## elimination of a neutral B atom from gaseous B(CF3)⁻ to form CF3⁻
ωB97M-V//ωB97X-D3(BJ) results
remark: not checked against measurements
dissociation energy at 0 K: 2.63 eV

## the gas-phase dissociation SeOBr2⁺ → SeBr2 + O⁺
ωB97M-V//ωB97X-D3(BJ) results
remark: not checked against measurements
dissociation energy at 0 K: 6.85 eV

## gas-phase dissociation W(vinyl)Cl5⁻ → W(vinyl)Cl4⁻ + Cl
ωB97M-V//ωB97X-D3(BJ) results
remark: not checked against measurements; far from the other functionals
dissociation energy at 0 K: 2.63 eV

## breakup of the free negative ion BaS⁻ into atomic barium and S⁻
ωB97M-V//ωB97X-D3(BJ) results
remark: not checked against measurements
dissociation energy at 0 K: 2.97 eV

## reaction SnHCl⁺(g, rearranged) → SnCl(g) + H⁺(g)
ωB97M-V//ωB97X-D3(BJ) results
remark: not checked against measurements
dissociation energy at 0 K: 7.47 eV

## gas-phase dissociation RuCpH⁻ → RuCp + H⁻
ωB97M-V//ωB97X-D3(BJ) results
remark: not checked against measurements; a ground state's spin is unsure
dissociation energy at 0 K: 2.95 eV

## the gas-phase dissociation Ga(C5Me5)Me2⁻ (rearranged) → GaMe2 + C5Me5⁻
ωB97M-V//ωB97X-D3(BJ) results
remark: not checked against measurements
dissociation energy at 0 K: 1.47 eV

## gas-phase dissociation ZrCp(NMe2)3⁺ → Zr(NMe2)3 + Cp⁺
ωB97M-V//ωB97X-D3(BJ) results
remark: not checked against measurements
dissociation energy at 0 K: 5.84 eV

## gas-phase dissociation Mo(acac)⁺ → Mo⁺ + acac, acac: acetylacetonato
ωB97M-V//ωB97X-D3(BJ) results
remark: not checked against measurements
dissociation energy at 0 K: 4.74 eV

## gas-phase reaction SiHFClBr⁻ → SiFClBr⁻ + H
ωB97M-V//ωB97X-D3(BJ) results
remark: not checked against measurements
dissociation energy at 0 K: 1.43 eV

## gas-phase reaction BeI2⁻ → BeI⁻ + I
ωB97M-V//ωB97X-D3(BJ) results
remark: not checked against measurements
dissociation energy at 0 K: 3.13 eV

## gas-phase reaction SiFCl3⁻ → SiFCl2 + Cl⁻
ωB97M-V//ωB97X-D3(BJ) results
remark: not checked against measurements
dissociation energy at 0 K: 1.85 eV

## the gas-phase dissociation CoCl2(py)⁻ → CoCl(py)⁻ + Cl, py: pyridine
ωB97M-V//ωB97X-D3(BJ) results
remark: not checked against measurements; a ground state's spin is unsure; spin-contaminated
dissociation energy at 0 K: 4.23 eV

## gas-phase dissociation InHEt2⁻ → InHEt⁻ + C2H5
ωB97M-V//ωB97X-D3(BJ) results
remark: not checked against measurements
dissociation energy at 0 K: 1.53 eV

## the gas-phase dissociation MoBr4⁺ → MoBr3⁺ + Br
ωB97M-V//ωB97X-D3(BJ) results
remark: not checked against measurements
dissociation energy at 0 K: 2.85 eV

## gas-phase dissociation i-C3F7OCH3⁻ (in loosely held pieces) → i-C3F7 + OCH3⁻, parent molecule: heptafluoroisopropyl methyl ether
ωB97M-V//ωB97X-D3(BJ) results
remark: not checked against measurements
dissociation energy at 0 K: 3.09 eV

## the gas-phase dissociation ZrCp(OH)⁻ → ZrCp + OH⁻
ωB97M-V//ωB97X-D3(BJ) results
remark: not checked against measurements; a ground state's spin is unsure
dissociation energy at 0 K: 4.17 eV

## the gas-phase dissociation SnEtCl3⁺ → SnCl3⁺ + C2H5
ωB97M-V//ωB97X-D3(BJ) results
remark: not checked against measurements
dissociation energy at 0 K: 1.59 eV

## gas-phase dissociation 1-C4H8⁺ → allyl + CH3⁺, parent molecule: 1-butene, allyl: allyl radical
ωB97M-V//ωB97X-D3(BJ) results
remark: not checked against measurements
dissociation energy at 0 K: 3.62 eV

## bond cleavage in isolated SnH2(OH)2⁻ giving SnH2(OH) + OH⁻
ωB97M-V//ωB97X-D3(BJ) results
remark: not checked against measurements
dissociation energy at 0 K: 2.41 eV

## gas-phase dissociation NbCl4(NHMe)⁻ → NbCl3(NHMe)⁻ + Cl
ωB97M-V//ωB97X-D3(BJ) results
remark: not checked against measurements
dissociation energy at 0 K: 4.12 eV

## Mo(CO)3(OH2)⁺ + CO dissociation channel of isolated Mo(CO)4(OH2)⁺
ωB97M-V//ωB97X-D3(BJ) results
remark: not checked against measurements; far from the other functionals
dissociation energy at 0 K: 1.34 eV

## the gas-phase dissociation SiHF2I⁺ → SiF2I + H⁺
ωB97M-V//ωB97X-D3(BJ) results
remark: not checked against measurements
dissociation energy at 0 K: 7.48 eV

## gas-phase dissociation ZrF4(py)⁺ (in loosely held pieces) → ZrF4 + pyridine⁺, py: pyridine
ωB97M-V//ωB97X-D3(BJ) results
remark: not checked against measurements
dissociation energy at 0 K: 0.24 eV

## the gas-phase dissociation TiCl3I⁺ → TiCl3 + I⁺
ωB97M-V//ωB97X-D3(BJ) results
remark: not checked against measurements; unsure, as CCSD(T) disagrees; includes a large, rough spin-orbit shift
dissociation energy at 0 K: 2.68 eV

## gas-phase dissociation Ru(allyl)Br(CO)3⁺ → RuBr(CO)3⁺ + allyl
ωB97M-V//ωB97X-D3(BJ) results
remark: not checked against measurements
dissociation energy at 0 K: 2.28 eV

## fragmentation of gas-phase Si(SiH3)F2⁺ to SiH3⁺ and neutral SiF2
ωB97M-V//ωB97X-D3(BJ) results
remark: not checked against measurements
dissociation energy at 0 K: 1.69 eV

## gas-phase dissociation Rh(iPr-amd)(CO)⁺ → Rh(iPr-amd)⁺ + CO, iPr-amd: N,N'-diisopropylacetamidinato
ωB97M-V//ωB97X-D3(BJ) results
remark: not checked against measurements
dissociation energy at 0 K: 1.58 eV

## gas-phase dissociation HfCpMe⁻ → HfCp + CH3⁻
ωB97M-V//ωB97X-D3(BJ) results
remark: not checked against measurements
dissociation energy at 0 K: 3.43 eV

## bond cleavage in isolated GeCl2(NH2)2⁻ giving GeCl2(NH2) + NH2⁻
ωB97M-V//ωB97X-D3(BJ) results
remark: not checked against measurements
dissociation energy at 0 K: 3.88 eV

## gas-phase dissociation B(vinyl)Cl2⁻ → BCl2 + C2H3⁻
ωB97M-V//ωB97X-D3(BJ) results
remark: not checked against measurements
dissociation energy at 0 K: 5.02 eV

## rearranged Zr(O)H2⁺ → Zr(O)H⁺ + H (gas phase)
ωB97M-V//ωB97X-D3(BJ) results
remark: not checked against measurements
dissociation energy at 0 K: 2.62 eV